formula & symmetry & method & volume [Å3/atom] \\
\hline
GaMn2Se4 & #227 & r2SCAN & 22.2 \\
ZnNi9Si2 & #123 & r2SCAN & 10.6 \\
Zn2Ti2C & #166 & r2SCAN & 14.0 \\
Al3RuY3Si2 & #189 & r2SCAN & 19.4 \\